Calculated properties

When the gas-phase reaction Ti(CH2SiMe3)Cl3 → TiCl3 + CH2SiMe3 is calculated with ωB97M-V//PBE0-D3(BJ) (remark: unsure, as CCSD(T) disagrees), the bond dissociation enthalpy at 298 K is 220.4 kJ/mol, the Gibbs energy of reaction at 298 K and 1 bar is 162 kJ/mol, the Gibbs energy of reaction at 500 K and 1 bar is 121 kJ/mol and the Gibbs energy of reaction at 700 K and 1 bar is 81 kJ/mol.
We ran CCSD(T)//PBE0-D3(BJ) on the gas-phase reaction BCl2(NH2) → BCl2 + NH2 (remark: not checked against measurements) and found that its bond dissociation enthalpy at 298 K is 560.0 kJ/mol.
We ran PBE0-D3(BJ) on the gas-phase reaction YCl3(C2H4) → YCl3 + C2H4 (remark: not checked against measurements) and found that its bond dissociation enthalpy at 298 K is 75.5 kJ/mol and its reaction entropy at 298 K and 1 bar is 123 J/(mol K).
We ran ωB97M(2)//PBE0-D3(BJ) on the gas-phase reaction ZnH(SMe) → ZnH + SMe (remark: not checked against measurements) and found that its bond dissociation enthalpy at 298 K is 331.0 kJ/mol.
When the gas-phase reaction TiF3 → TiF2 + F is calculated with CCSD(T)//PBE0-D3(BJ), the bond dissociation enthalpy at 298 K is 624.0 kJ/mol.
When the gas-phase reaction AsCl2(OtBu) → AsCl2 + OtBu is calculated with CCSD(T)//PBE0-D3(BJ) (remark: not checked against measurements), the bond dissociation enthalpy at 298 K is 307.9 kJ/mol.
When the gas-phase reaction Hf(NMe2)2(OH)2 → Hf(NMe2)2(OH) + OH is calculated with PBE0-D3(BJ) (remark: not checked against measurements), the bond dissociation enthalpy at 298 K is 527.8 kJ/mol and the reaction entropy at 298 K and 1 bar is 143 J/(mol K).
When the gas-phase reaction MnF → Mn + F is calculated with CCSD(T)//PBE0-D3(BJ), the bond dissociation enthalpy at 298 K is 441.5 kJ/mol.
We ran ωB97M(2)//PBE0-D3(BJ) on the gas-phase reaction Cu(acac)(PF3) → Cu(acac) + PF3 (acac: acetylacetonato) (remark: this method missed its lab check) and found that its bond dissociation enthalpy at 298 K is 155.0 kJ/mol.
We ran ωB97M-V//PBE0-D3(BJ) on the gas-phase reaction CoCp(CO)(NCMe) → CoCp(NCMe) + CO (NCMe: acetonitrile) (remark: this method missed its lab check; unsure, as CCSD(T) disagrees; a ground state's spin is unsure) and found that its bond dissociation enthalpy at 298 K is 87.1 kJ/mol, its Gibbs energy of reaction at 298 K and 1 bar is 38 kJ/mol, its Gibbs energy of reaction at 500 K and 1 bar is 4 kJ/mol and its Gibbs energy of reaction at 700 K and 1 bar is -30 kJ/mol.
When the gas-phase reaction ZnCl(SMe) → ZnCl + SMe is calculated with ωB97M(2)//PBE0-D3(BJ) (remark: not checked against measurements), the bond dissociation enthalpy at 298 K is 320.2 kJ/mol.
We ran ωB97M-V//PBE0-D3(BJ) on the gas-phase reaction Ru(allyl)2(cod) → Ru(allyl)(cod) + allyl (cod: 1,5-cyclooctadiene) (remark: not checked against measurements; unsure, as CCSD(T) disagrees) and found that its bond dissociation enthalpy at 298 K is 246.6 kJ/mol, its Gibbs energy of reaction at 298 K and 1 bar is 178 kJ/mol, its Gibbs energy of reaction at 500 K and 1 bar is 132 kJ/mol and its Gibbs energy of reaction at 700 K and 1 bar is 86 kJ/mol.
We ran PBE0-D3(BJ) on the gas-phase reaction Mo(OH)4 → Mo(OH)3 + OH (remark: not checked against measurements) and found that its bond dissociation enthalpy at 298 K is 342.7 kJ/mol and its reaction entropy at 298 K and 1 bar is 142 J/(mol K).
When the gas-phase reaction GaMe2F → GaMeF + Me is calculated with r2SCAN-D4//PBE0-D3(BJ) (remark: not checked against measurements), the bond dissociation enthalpy at 298 K is 289.9 kJ/mol.
We ran ωB97M-V//PBE0-D3(BJ) on the gas-phase reaction SeHBr → SeH + Br and found that its bond dissociation enthalpy at 298 K is 196.1 kJ/mol, its Gibbs energy of reaction at 298 K and 1 bar is 165 kJ/mol, its Gibbs energy of reaction at 500 K and 1 bar is 143 kJ/mol and its Gibbs energy of reaction at 700 K and 1 bar is 122 kJ/mol.
We ran r2SCAN-D4//PBE0-D3(BJ) on the gas-phase reaction Ge(NEtMe)2 → Ge(NEtMe) + NEtMe (remark: not checked against measurements) and found that its bond dissociation enthalpy at 298 K is 264.6 kJ/mol.